First-principles data

r²SCAN shifted to the HSE06 gap predicts that monoclinic GdAl3(BO3)4 (C2, No. 5) has an index of refraction at 589 nm for light polarized 43° from the c-axis of 1.65, a refractive index n_b at 589 nm of 1.71 and a RI at 589 nm (vibration direction 43° from a) of 1.72.

r2SCAN predicts that ScRh3Sb2 (C2/m, No. 12) has an unscreened plasma frequency of 1.99 eV, an rms Fermi velocity ⟨v_F²⟩^(1/2) of 2.46 ×10⁵ m/s, a product of electrical resistivity ρ and carrier mean free path λ of 34.9 ×10⁻¹⁶ Ω m², a ħω_p,min of 1.40 eV, a Drude plasma energy (maximum over directions) of 2.68 eV and a product of bulk resistivity and mean free path (ρ_0λ) along the optimal axis of 19.7 ×10⁻¹⁶ Ω m².